Formula  Space group  System  Theory  Result
Ti2Nb2CN3  Pmmm  +0.5% uniaxial strain along [010]  GGA-PBEsol  longest distance from C to its first shell of neighbours 2.167 Å; mean transverse strain -0.076 %
Nb$_5$V$_2$C$_3$N$_4$  Imm2  -  GGA-PBEsol  longest distance from C to its first shell of neighbours 2.199 Å
Sn$_3$Si$_4$C$_5$Ge$_2$  Cm  -1.6% equibiaxial strain in (001)  GGA-PBEsol  longest distance from C to its first shell of neighbours 2.381 Å; strain normal to the (001) plane 0.959 %
LiC  Immm  +1.2% equibiaxial strain in (001)  GGA-PBEsol  longest distance from C to its first shell of neighbours 1.260 Å; strain normal to the (001) plane -0.402 %
GeSiCSn  Cm  +0.75% biaxial strain in the (001) plane  r²SCAN  longest distance from C to its first shell of neighbours 1.867 Å; strain normal to the (001) plane -0.464 %
V3Hf2Ta3C8  Pm  +3% biaxial strain in the (100) plane  GGA-PBE  longest distance from C to its first shell of neighbours 2.470 Å; strain normal to the (100) plane -1.340 %
GeC$_3$Si$_6$  Cm  -1% equibiaxial strain in (001)  GGA-PBEsol  longest distance from C to its first shell of neighbours 2.015 Å; strain normal to the (001) plane 0.803 %
SnSi3C2Ge2  Cm  -2% uniaxial strain along [001]  GGA-PBEsol  longest distance from C to its first shell of neighbours 2.220 Å; mean transverse strain 0.530 %
C  Fmmm  uniaxial strain ∥ [100]: +1%  rev-vdW-DF2  longest distance from C to its first shell of neighbours 1.433 Å; mean transverse strain -0.079 %
SnSi$_6$C$_3$  Cm  pressure: 6 GPa  GGA-PBEsol  longest distance from C to its first shell of neighbours 1.905 Å; change in volume -4.133 %
Ge$_2$CO$_6$  C2  -1.6% equibiaxial strain in (001)  GGA-PBEsol  longest distance from C to its first shell of neighbours 1.396 Å; strain normal to the (001) plane 1.337 %
Ta$_7$TiC$_8$  Pmmm  -0.8% equibiaxial strain in (001)  GGA-PBE  longest distance from C to its first shell of neighbours 2.238 Å; strain normal to the (001) plane 0.444 %
HfTaMoC$_3$  C2/c  uniaxial strain ∥ [010]: +1%  GGA-PBE  longest distance from C to its first shell of neighbours 2.296 Å; mean transverse strain -0.246 %
HfTi$_3$C$_2$N$_2$  Pmm2  uniaxial strain ∥ [010]: -3%  GGA-PBEsol  longest distance from C to its first shell of neighbours 2.211 Å; mean transverse strain 0.593 %
SiCN$_2$H$_5$BrCl$_2$  Pmm2  pressure: 1.5 GPa  rev-vdW-DF2  longest distance from C to its first shell of neighbours 1.091 Å; change in volume -6.131 %
Hf$_2$Ti$_3$SiCN$_3$  Imm2  -  GGA-PBEsol  longest distance from C to its first shell of neighbours 2.262 Å
HfTiC$_2$  Pmmn  +1.5% equibiaxial strain in (010)  GGA-PBE  longest distance from C to its first shell of neighbours 2.348 Å; strain normal to the (010) plane -0.662 %
Sn$_2$CGe  Pmm2  pressure: 3 GPa  GGA-PBEsol  longest distance from C to its first shell of neighbours 1.965 Å; change in volume -3.897 %
PbSi$_2$C$_3$  Imm2  uniaxial strain ∥ [010]: +2.4%  GGA-PBE  longest distance from C to its first shell of neighbours 1.947 Å; mean transverse strain -0.430 %
ZnSnCSe  I2$_1$2$_1$2$_1$  -  GGA-PBE  longest distance from C to its first shell of neighbours 2.183 Å
Zr$_2$CN  C2/m  uniaxial strain ∥ [010]: -1.6%  LDA  longest distance from C to its first shell of neighbours 2.333 Å; mean transverse strain 0.370 %
Ta2CS  Amm2  +1.6% biaxial strain in the (001) plane  GGA-PBEsol  longest distance from C to its first shell of neighbours 2.297 Å; strain normal to the (001) plane -1.771 %
Ta$_4$Nb$_4$SiCN$_4$  C222  -1.5% equibiaxial strain in (001)  GGA-PBEsol  longest distance from C to its first shell of neighbours 2.190 Å; strain normal to the (001) plane 1.293 %
GeSi3C4  Pmm2  at 1 GPa  r²SCAN+rVV10  longest distance from C to its first shell of neighbours 1.687 Å; change in volume -1.719 %